Calculated properties

compound; case; theory; remark; mean length of the bonds involved in the stretch [Å]
OH-terminated α-cristobalite SiO2(101) with 4.9 single Si-OH groups per nm²; "band of the Si-O stretch of OH bonded to Si (mixed with the symmetric N-C stretch of CH3 bonded to N; the higher in wavenumber of 2 such; 2 modes per cell) at the reacting site after the step O-H* + Mo(NMe2)4 → O-Mo(NMe2)3* + HNMe2, 1.6 nm² per periodic cell"; PBEsol; the product may have lower forms; 1.624